DFT results

hybrid DFT (HSE06) predicts that a dangling bond on a Ge atom bonded to three O, with F added, near the interface of GeO2 on Ge(111) (in the amorphous GeO2, 5.9 Å away from interface 2) (remark: one site in one model; shallow levels aren't counted; a lower structure may be missing) has a defect charge stable across the Ge bandgap of 0.00 e.